## (Y, F) co-substituted perovskite SrHfO3 (1 Y on Hf sites and 1 F on O sites per 8 formula units), lowest arrangement found, stress-free, space group P1, pseudocubic axes a ≤ b ≤ c
LDA results
remark: the same calculation in r2SCAN+rVV10 missed its lab check
soft-mode fraction of the ionic dielectric tensor component ε_ion,bb: 0.17